We ran PET-OMat on MoOsLiO₆ (P4₂nm, No. 102) (temperature: 1600) and found that its mean CLTE, 300 K to 1600 K (MD, universal potential) is 17.3 ×10⁻⁶ K⁻¹ and its largest minus smallest linear CTE along the crystallographic axes (300 to 1600 K, molecular dynamics with a foundation potential) is 0.6 ×10⁻⁶ K⁻¹.

We ran PET-MAD on AlSc₂Ge₂ (P4/mbm, No. 127) (temperature: 1600) and found that its mean CLTE, 300 K to 1600 K (MD, universal potential) is 18.0 ×10⁻⁶ K⁻¹ and its largest minus smallest linear CTE along the crystallographic axes (300 to 1600 K, molecular dynamics with a foundation potential) is 16.2 ×10⁻⁶ K⁻¹.

When BaThO3 (Pnma) (temperature: 1600) is calculated with PET-MAD, the mean CLTE, 300 K to 1600 K (MD, universal potential) is 11.6 ×10⁻⁶ K⁻¹.